CuAu-ordered Ga2SbAs (space group P-4m2), +0.8% biaxial strain in the (110) plane
functional: MACE-MPA-0 (machine-learned potential)
energy difference ΔE with respect to the unstrained lattice: 0.750 meV per atom
average in-plane normal stress (+ tensile, − compressive): 0.553 GPa

trigonal Sn2C (space group P-3m1)
functional: GGA-PBE
theoretical density: 5.950 g cm⁻³
mean nearest-neighbour (NN) spacing: 2.413 angstrom
unit-cell parameter a: 3.632 angstrom
lattice constant c: 12.19 angstrom
average distance from the Sn site to its first coordination shell: 3.206 angstrom

PtSeTe (space group P3m1), at 3 GPa
functional: PBE+D3(BJ)
unit-cell parameter a: 3.894 angstrom
lattice constant c: 4.775 angstrom
theoretical density: 10.64 g cm⁻³
mean nearest-neighbour (NN) spacing: 2.594 angstrom
shortest center-to-vertex distance in the Se coordination polyhedron: 2.572 angstrom
first-shell Se bond distance (max.): 2.572 angstrom

tetragonal NbZrHf2O8 (space group P-4m2), uniaxial strain ε = -1.5% along [110]
functional: r²SCAN
mean transverse strain ε_trans: 0.385 %